Computed values

Calculations on the etch step (*O)2SiF2 + HF(g) + HF(g) → (*O)SiF3 + *OH + HF(g) (HF breaking the Si-O back bond, with a second HF as the proton's relay; once the site has reacted with 1 HF) on hydroxylated low-cristobalite SiO$_2$(101) with 4.9 non-geminal silanols per nm² (1.63 nm² cell) with transition-state theory on ωB97M-V//r2SCAN+rVV10 with a CCSD(T) cluster correction (remark: r2SCAN+rVV10 missed its lab check on barriers; a higher saddle may lie on the way) yield a log10 of the rate constant of crossing the barrier in s⁻¹ (from the adsorbed state, 25 °C) of -14.8, a log10 of the rate constant of crossing the barrier in s⁻¹ (from the adsorbed state, 250 °C) of -3.5 and a log10 of the rate constant of crossing the barrier in s⁻¹ (from the adsorbed state, 600 °C) of 2.4. With transition-state theory on rev-vdW-DF2//r2SCAN+rVV10, we obtain for the reaction H* + H* → H2(g) (recombinative desorption) at the two atoms of the upper terrace's last dimer (Si-H and Ge-H) on otherwise clean Si(001)-(2×1) with rebonded SB step edges (4.73 nm² cell) (remark: r2SCAN+rVV10 missed its lab check on barriers; the steps were kept buckled, though a level form with spins is lower in some methods) a log10 of the rate constant of crossing the barrier in s⁻¹ (400 °C) of -0.4, a log10 of the rate constant of crossing the barrier in s⁻¹ (600 °C) of 2.8, a log10 of the rate constant of crossing the barrier in s⁻¹ (800 °C) of 4.8 and a log10 of the rate constant of crossing the barrier in s⁻¹ (1000 °C) of 6.2. With transition-state theory on r2SCAN+rVV10, we obtain for the reaction H* + H* → H2(g) (recombinative desorption) at neighbouring atoms of two dimers in one row (Si-H and Si-H) on otherwise clean Si(001)-2×1 (2.36 nm² cell) (remark: this method missed its lab check on barriers; a bare dimer is flat rather than buckled in some state; the reference surface relaxed to a lower form) a log10 of the rate constant of crossing the barrier in s⁻¹ (400 °C) of -2.6, a log10 of the rate constant of crossing the barrier in s⁻¹ (600 °C) of 1.3, a log10 of the rate constant of crossing the barrier in s⁻¹ (800 °C) of 3.7 and a log10 of the rate constant of crossing the barrier in s⁻¹ (1000 °C) of 5.3. Calculations on the reaction C (second layer) + Si (top layer) → C (top layer) + Si (second layer) (direct exchange between the top two layers; the two bonded atoms swap places directly, with no adatom or vacancy to help) on clean Si(001)-(2×1) surface, ε$_{xx}$ = ε$_{yy}$ = −1.5% (2.29 nm² cell) with transition-state theory on r2SCAN+rVV10 (remark: not checked against measurements; a bare dimer is flat rather than buckled in some state) yield a log10 of the rate constant of crossing the barrier in s⁻¹ (400 °C) of -3.2, a log10 of the rate constant of crossing the barrier in s⁻¹ (600 °C) of 0.6, a log10 of the rate constant of crossing the barrier in s⁻¹ (800 °C) of 2.9 and a log10 of the rate constant of crossing the barrier in s⁻¹ (1000 °C) of 4.5. Calculations on the etch step Cl2(g) → Cl (on 1 Hf and 1 O) + Cl (on 1 Hf) (Cl2 breaking its Cl-Cl bond) on bare amorphous HfO2 (1.19 nm² cell) with transition-state theory on RPBE//r2SCAN+rVV10 (remark: not checked against measurements; one patch of a glass that a learned potential made) yield a log10 of the rate constant of crossing the barrier in s⁻¹ (from the adsorbed state, 25 °C) of 8.3. With transition-state theory on r2SCAN+rVV10, we obtain for the reaction H* + H* → H2(g) (recombinative desorption) at neighbouring atoms of two dimers in one row (Ge-H and Ge-H) on H-covered Ge(001) with 2×1 reconstruction, in which the first atom is dimerized with one As atom (no H on As, 2.56 nm² cell) (remark: this method missed its lab check on barriers) a log10 of the rate constant of crossing the barrier in s⁻¹ (300 °C) of -0.8, a log10 of the rate constant of crossing the barrier in s⁻¹ (400 °C) of 1.3 and a log10 of the rate constant of crossing the barrier in s⁻¹ (500 °C) of 2.8. Calculations on the reaction Ru(dmbd)(CO)3 → Ru(dmbd)(CO)2* + CO (neutral ligand's displacement; dmbd = 2,3-dimethylbutadiene) on hydroxylated α-Al$_2$O$_3$(0001) with 15.3 bridging OH/nm² (1.37 nm² cell) with transition-state theory on r2SCAN+rVV10 (remark: not checked against measurements) yield a log10 of the rate constant of crossing the barrier in s⁻¹ (from the adsorbed state, 100 °C) of -9.4, a log10 of the rate constant of crossing the barrier in s⁻¹ (from the adsorbed state, 200 °C) of -4.4, a log10 of the rate constant of crossing the barrier in s⁻¹ (from the adsorbed state, 300 °C) of -1.2 and a log10 of the rate constant of crossing the barrier in s⁻¹ (from the adsorbed state, 400 °C) of 1.1. Calculations on the ligand transfer F* + Si(CH3)4 → CH3* + SiF(CH3)3, which hands CH3 to a top Sc atom (originally bonded to 5 F) on ScF$_3$(100) surface at its five-coordinated site (1.62 nm² cell) with transition-state theory on r2SCAN+rVV10 (remark: this method missed its lab check on barriers; the products lie above the transition state) yield a log10 of the rate constant of crossing the barrier in s⁻¹ (from the adsorbed state, 150 °C) of -8.8, a log10 of the rate constant of crossing the barrier in s⁻¹ (from the adsorbed state, 250 °C) of -4.8 and a log10 of the rate constant of crossing the barrier in s⁻¹ (from the adsorbed state, 350 °C) of -2.0. Calculations on the reaction O-H* + Ti(OiPr)4 → O-Ti(OiPr)3* + iPrOH (first ligand exchange) on 2×1-reconstructed Ge(100) with OH and H sharing each dimer and no alternation of the OH side along the row (1.28 nm² cell) with transition-state theory on rev-vdW-DF2//r2SCAN+rVV10 (remark: r2SCAN+rVV10 missed its lab check on barriers; crowded by its periodic images; the products lie above the transition state) yield a log10 of the rate constant of crossing the barrier in s⁻¹ (from the adsorbed state, 100 °C) of 9.6, a log10 of the rate constant of crossing the barrier in s⁻¹ (from the adsorbed state, 200 °C) of 10.3, a log10 of the rate constant of crossing the barrier in s⁻¹ (from the adsorbed state, 300 °C) of 10.7 and a log10 of the rate constant of crossing the barrier in s⁻¹ (from the adsorbed state, 400 °C) of 11.0. With transition-state theory on rev-vdW-DF2//r2SCAN+rVV10, we obtain for the reaction SiHCl3(g) → SiHCl2* + Cl* (dissociative adsorption) at the two atoms of one dimer (bare Si and bare Si) on Si(001)-(2×1) with H on the surrounding sites and one subsurface P atom right under the reaction site (2.36 nm² cell) (remark: r2SCAN+rVV10 missed its lab check on barriers) a log10 of the rate constant of crossing the barrier in s⁻¹ (from the adsorbed state, 800 °C) of 10.1 and a log10 of the rate constant of crossing the barrier in s⁻¹ (from the adsorbed state, 1000 °C) of 10.3. With transition-state theory on HSE06-D3(BJ)//r2SCAN+rVV10 with a ωB97M-V cluster correction, we obtain for the etch step (*N)SiF3 + HF(g) + HF(g) → *NH + HF(g) + SiF4(g) (HF breaking the last Si-N back bond, with a second HF as the proton's relay; once the site has reacted with 2 HF) on β-Si3N4(0001) with 6.0 OH and 6.0 NH per nm² (1.50 nm² cell) (remark: r2SCAN+rVV10 missed its lab check on barriers; the surface is metastable, as it has a lower form) a log10 of the rate constant of crossing the barrier in s⁻¹ (from the adsorbed state, 25 °C) of -15.1, a log10 of the rate constant of crossing the barrier in s⁻¹ (from the adsorbed state, 250 °C) of -3.6 and a log10 of the rate constant of crossing the barrier in s⁻¹ (from the adsorbed state, 600 °C) of 2.5. Calculations on the reaction CH3* + H* → CH2* + H2(g) (elimination from an adsorbed fragment; the group's H leaves with the other site's H) at two bonded surface atoms (Ga-CH3 and N-H) on GaN (10$\bar{1}$0) surface, otherwise clean (1.32 nm² cell) with transition-state theory on RPBE//r2SCAN+rVV10 (remark: not checked against measurements) yield a log10 of the rate constant of crossing the barrier in s⁻¹ (700 °C) of -8.3, a log10 of the rate constant of crossing the barrier in s⁻¹ (900 °C) of -4.6 and a log10 of the rate constant of crossing the barrier in s⁻¹ (1100 °C) of -1.9.